Calculated properties

Compound  System  Method  Remark  Result
oxygen interstitial close to the amorphous Al2O3/amorphous InGa3Zn2O8 interface  in a-InGa3Zn2O8 2.2 Å from interface 1, nearest neighbours 1 Al + 1 In + 1 Zn when q = +2, 2 Al + 1 Ga + 1 Zn when q = -2  TASK  one site in one model; a metastable level in HSE06; includes a wider rearrangement of the stack; not converged with the cell's size; its depth differs with its charge; the same calculation in HSE06 missed its lab check  transition level above valence band of amorphous InGa3Zn2O8 (0/-1) 1.49 eV
amorphous In-Ga-Zn-O (In:Ga:Zn = 5:1:6)  O atom (bonded to 1 In, 1 Ga and 1 Zn at 1.82 to 2.10 Å), pristine, quenched model 7  r2SCAN with semicore states  such values missed their lab check; a learned potential made the glass  quadrupole coupling C_Q of ¹⁷O 4.20 MHz
Al,Nb-codoped polar orthorhombic HfO2 (Pca2₁) with 6.25% Al and 6.25% Nb on the cation sites  (001) thin film, -2% epitaxial strain, one Hf28Al2Nb2O64 SQS supercell, lowest unconstrained path found for ferroelectric switching of 32 f.u.  LDA  not checked against measurements; the path passes a structure below both polar states  switching barrier 31.0 meV per formula unit
Si2Cl6 on Si-terminated tetragonal MoSi2(112) with 1.8 C6H6 nm⁻² preadsorbed  lateral cell area: 1.65 nm²  r2SCAN+rVV10//rev-vdW-DF2  the same calculation in rev-vdW-DF2 missed its lab check on clean surfaces  adsorption energy (negative if bound) -0.74 eV
aqueous-phase conversion of [Ge(C2O4)(OH)4]²⁻ to [Ge(C2O4)2(OH)2]²⁻ with uptake of one C2H2O4 and release of 2 H2O  ligand, in any protonation state: oxalate  PBE0-D3(BJ)/SMD//B3LYP-D4 with no outer waters  not checked against measurements, and ωB97M-V/SMD's mean absolute error on binding constants is 9.3 log units  log10 of the equilibrium constant at 25 °C 17.5
aqueous complex formation ([Cr(NO3)(H2O)5]^2+ + NO3^- = [Cr(NO3)2(H2O)4]^+ + H2O)  ligand, in any protonation state: nitrate  r2SCAN-D4/SMD//B3LYP-D4 with 12 explicit outer waters  the same calculation in ωB97M-V/SMD missed its lab check; the method's mean absolute error on like measurements is 2.9 log units  log10 of the binding constant at 25 °C 3.2
reaction Co(iPr-dad)2* → Co(CH3CH(CH3)NCHCNCH(CH3)CH3)(iPr-dad)* + H* on Co/Si-terminated CoSi(100) precovered with 14.1 Si per nm²  1.56 nm² cell, iPr-dad: 1,4-diisopropyl-1,4-diazabutadiene  RPBE//rev-vdW-DF2  the surface itself rearranges; the reactant is unbound in this method, so this means little  activation barrier from the adsorbed reactant 0.84 eV
wurtzite AlN(0001) capacitor with short-circuited Pt(111) electrodes  8 cation planes thick, fcc Pt strained to fit the film, abrupt single-domain model, with 2/3 N added for each outermost cation at its top interface, polarized toward the top interface, at the interface that the polarization points away from  r2SCAN+rVV10  not checked against measurements; an electrode reconstructed  areal density of contacts from the film's N to the electrode's Pt 12.0 per nm²; shortest length of contacts from the film's N to the electrode's Pt 2.15 Å; mean length of contacts from the film's N to the electrode's Pt 2.17 Å; areal density of contacts from the film's Al to the electrode's Pt 28.0 per nm²; shortest length of contacts from the film's Al to the electrode's Pt 2.76 Å; mean length of contacts from the film's Al to the electrode's Pt 3.00 Å
gas-phase dissociation InH2(NMe2)⁺ → InH2 + NMe2⁺ (rearranged)  -  ωB97M-V//ωB97X-D3(BJ)  not checked against measurements  dissociation energy at 0 K 1.09 eV
CdTe (cadmium(II) telluride)  substitutional silver on the cadmium site  r2SCAN+rVV10 with HSE06 band edges  this method missed its lab check  highest stable charge 0.00 e; lowest stable charge -1 e
GaP (gallium monophosphide)  zinc–zinc defect pair (Zn_Ga–Zn_Ga), charge -1, spin 1/2, about C2v symmetry, nucleus: Zn with 4 P at 2.35 to 2.39 Å, part of the defect, 2.39 Å from the atom with the most spin, mean of 2 alike  HSE06  probably depends on the cell's size; the isotropic part lacks core polarization  isotropic ⁶⁷Zn hyperfine coupling a -15.9 MHz; axial ⁶⁷Zn hyperfine coupling b (A∥ = a + 2b) 3.68 MHz
fluorinated wurtzite ZnO(10-10) with 11.9 F per nm²  surface Zn atom (bonded to 2 O and F, and to Cl of the adsorbate; 1.2 Å below the adsorbate-free surface's top heavy atom) beside reacted SiMe3Cl (split into C3H9Si (on F) and Cl (on Zn)), surface coverage 0.75 nm⁻²  PBEsol ΔSCF on r2SCAN+rVV10 geometries  its lab check passed, but had no case like this; the surface is metastable, as it has a lower form; its calibration, in a metal, may not carry over; other products may be lower  core-level Zn 2p3/2 binding energy (from the vacuum level of the adsorbate-free surface, calibrated to one measured line) 1027.95 eV
V segregant at the N-terminated Cu(111)/TiN(111) coincidence interface  1 solute per 0.66 nm², 4:3 surface unit cell match, twist angle 30°, TiN strain -2.4% and -2.4%  PBEsol  the same calculation in r2SCAN missed its lab check; an idealized interface, with no sites tried inside the TiN; the two sides sheared, so it depends on the coverage  Rice-Wang change in the work of separation per solute atom (negative if embrittling) (solute on the TiN fracture surface) -1.56 eV
isolated neutral Lu–Re atom pair  lowest state found, impact parameter b = 0, vs. Ecm  scalar-relativistic LDA  not checked against measurements; lacks spin-orbit coupling, which matters here  distance of closest approach (at 1 eV) 1.767 Å; distance of closest approach (at 3 eV) 1.704 Å; distance of closest approach (at 10 eV) 1.569 Å; distance of closest approach (at 30 eV) 1.398 Å; distance of closest approach (at 100 eV) 1.177 Å
[Hg(C2H4NO2)2(H2O)2](aq)  distorted octahedral, singlet, ligand bound by 2 amine N and 2 carboxyl O; ligand, in any protonation state: glycinate  ωB97M-V/SMD//B3LYP-D4 with no outer waters  -  HOMO energy -9.654 eV; LUMO energy (may be a diffuse state) 0.469 eV; continuum solvation energy -295.6 kJ/mol; dipole moment 20.37 D
SiO2 α-cristobalite (101) with 4.9 Q3 silanols per nm², subsequently modified by adding 0.6 HF per nm²  recoil ejection of F from the surface, momentum imparted along the outward normal to F lying 1.62 Å below the uppermost atom and held to the surface by 1 F-Si bond, 1.63 nm² surface cell at 0 K  r2SCAN  not checked against measurements  frozen-atom removal energy (to take neutral F far away with every atom frozen) 7.15 eV